DFT results

[DFT (r2SCAN)] Ho₁₆Ga₃₁Sb (space group Cm, #8), (101) facet: E_ad (intact H₂, r2SCAN) = -0.24 eV
[r2SCAN+rVV10] Sr₂PtO₃ (space group Pmm2, #25): ΔE_f = -2.26 eV atom⁻¹
[DFT (r2SCAN)] Zr2CO (space group Fd-3m): density = 6.91 g/cc, decomposition energy (negative if stable) = 23 meV atom⁻¹, density of states at the Fermi level = 0.23 per eV per atom
[r2SCAN+rVV10] Cs₂K₂Mg₃F₁₀ (space group I4/mmm, #139): compression modulus = 66 GPa
[DFT (r2SCAN)] B1 cadmium(II) sulfide: electronic contribution to the dielectric constant from r2SCAN = 7.75 [observed: CdS (P63mc): electronic permittivity 5.27 (298 K)]
[DFT (r2SCAN)] FeRuGa6 (space group Cmmm): compression modulus = 120 GPa
[r2SCAN+rVV10] In4GaTe5 (space group Cm): compression modulus = 23 GPa
[r2SCAN+D4] (H₃O)UO₂(HSeO₃)(SeO₄) (space group P2₁/c, #14): shear modulus μ = 11 GPa, elastic modulus = 28 GPa
[hybrid DFT (HSE06)] TlLa15BiIn15O48 (space group P1): net magnetic moment μ = 0.00 Bohr magnetons per atom
[DFT (r2SCAN)] Rh5IrSe8 (space group P2): density = 8.51 g/cc, decomposition energy (negative if stable) = 13 meV atom⁻¹
[DFT (r2SCAN)] B₇AsO₁₂ (space group P2₁/c, #14): net magnetic moment μ = 0.00 Bohr magnetons per atom
[r2SCAN+rVV10] Li₂CdAl₄Te₈ (space group C2, #5): compression modulus = 31 GPa
[DFT (r2SCAN)] Ti₆RhGa (space group P6̄m2, #187): atomic volume = 16.2 Å^3/atom
[DFT (r2SCAN)] Ni₃Sn (space group Pmmn, #59), (010) facet, non-spin-polarized: surface energy = 1.58 J/m2
[RPBE] MnPd5Cd4 (space group P2/m), (001) surface: RPBE ΔE_ads(*S) = -0.50 eV
[r2SCANh] EuAg₇Cd₄InSn₃Te₁₂S₄ (space group P1, #1): maximum local magnetic moment = 6.85 μB, volume magnetization μ_0M = 0.08 T
[r2SCAN+rVV10] Bi7RuO8(NO3)8 (space group P2): ΔE_f = -0.74 eV atom⁻¹
[DFT (r2SCAN)] Th₂BeGa₂Si₃ (space group P6₃/mmc, #194): density = 7.18 g/cc, decomposition energy (negative if stable) = 122 meV atom⁻¹, cohesion energy = 4.83 eV atom⁻¹, density of states at the Fermi level = 0.28 per eV per atom
[r2SCAN+rVV10] Hg₃Cd₄O₆(OH)Cl (space group P2/m, #10), (001) facet (remark: the crystal distorts in a learned potential): semilocal EA = 5.18 eV, E_vac − E_VBM (semilocal DFT) = 6.42 eV
[r2SCAN+rVV10] CuAlTe₂ (copper aluminum telluride) (space group P4̄m2, #115): density = 5.32 g/cc, decomposition energy (negative if stable) = 7 meV atom⁻¹, cohesion energy = 3.61 eV atom⁻¹ [observed: CuAlTe2 (chalcopyrite, I-42d): density 5.5 g/cm³]
[DFT (r2SCAN)] Co₄GeB (space group Pnma, #62), (001) facet: E_ad (intact NH₃, r2SCAN) = -0.90 eV
[DFT (r2SCAN)] Mn₅Ge₄O₁₈ (space group P4̄2₁m, #113): shear modulus μ = 136 GPa, elastic modulus = 347 GPa
[DFT (r2SCAN)] Cs₂AcF₅ (space group Pnma, #62): shear modulus μ = 13 GPa, elastic modulus = 35 GPa
[DFT (r2SCAN)] Na₂Pt₂B (space group P4/mbm, #127): net magnetic moment μ = 0.00 Bohr magnetons per atom
[r2SCAN+U] KV₁₅F₄₈ (space group P1̄, #2) (remark: the magnetic order is undecided): maximum local magnetic moment = 1.54 μB, volume magnetization μ_0M = 0.37 T, abs((N_↑ − N_↓)/(N_↑ + N_↓)) at E_F = 100 %, E(lowest non-FM order) − E(FM) = 0.0 meV per magnetic atom
[DFT (r2SCAN)] Co8Zn3Ge5 (space group Pm-3m): compression modulus = 184 GPa
[an optimally tuned hybrid (PBE-based, with a spin-orbit correction)] CaY₂HfSe₆ (space group C2/m, #12): theoretical energy difference ΔE_g between the smallest direct and fundamental band gaps using the optimally tuned (OT) hybrid = 0.71 eV
[DFT (r2SCAN)] GaZr2SiTe2 (space group P-4m2), (001) surface: surface energy = 0.07 J/m2
[DFT (r2SCAN)] Li₁₀Sr₅Ge₄SiO₂₀ (space group I4̄, #82): compression modulus = 93 GPa
[r2SCAN+rVV10] Sr₃MgCdSb₂Te₂ (space group P2/m, #10): shear modulus μ = 25 GPa, elastic modulus = 62 GPa
[r2SCAN+rVV10] CsCdHfPSe₂ (space group Cmcm, #63): net magnetic moment μ = 0.00 Bohr magnetons per atom
[r2SCAN+U] HgMnGe₂Te₂O₁₂ (space group P3̄, #147): shear modulus μ = 46 GPa, elastic modulus = 124 GPa